Computed values

compound	space group	method	magnetic moment [μB per atom]
CdO2Ra	I4/mcm, #140	r²SCAN	0.00